{"compound": "BiBa2As2", "space_group": "No. 71", "method": "r²SCAN+rVV10", "shear modulus of elasticity [GPa]": 19.7, "Young's modulus [GPa]": 51.6, "Poisson's ratio (μ)": 0.31, "density ρ [g/cc]": 6.69, "bulk modulus [GPa]": 45.1, "elastic anisotropy (universal index)": 1.5}